r²SCAN+rVV10 gives ordered In2Se2.5S0.5 (I-4m2) a computed bandgap energy of 0.69 eV.
HSE06 gives Ge2 Mo1 N4 (R3m) a computed bandgap energy of 1.29 eV.
r2SCAN predicts that Co2Te3O12 (Cmm2) has a computed bandgap energy of 0.19 eV.
r²SCAN+U predicts that Cr1 Mg15 Ni16 O32 (I4/mmm) has a computed bandgap energy of 0.21 eV.
HSE06 predicts that Zn2AlVN4 (Pc) has a computed bandgap energy of 3.45 eV.
r2SCAN predicts that PbAl2S3 (P-31m) has a computed bandgap energy of 1.09 eV.
r2SCAN predicts that C4 Mo2 Si1 Ti3 (P63/mmc) has a computed bandgap energy of 0.00 eV.
HSE06 predicts that La2 Lu1 S10 Zr4 (Cmcm) has a computed bandgap energy of 0.00 eV.
an optimally tuned hybrid with spin-orbit coupling predicts that Bi1 K2 S2 (P-1) has a computed bandgap energy of 2.64 eV.
HSE06 predicts that Nb1 O10 V3 (P21) has a computed bandgap energy of 3.00 eV.
an optimally tuned hybrid with spin-orbit coupling gives Ge3 O8 Pt1 (P-421m) a computed bandgap energy of 3.31 eV.
r2SCAN gives Ba1 Pt1 (Fm-3m) a computed bandgap energy of 0.53 eV.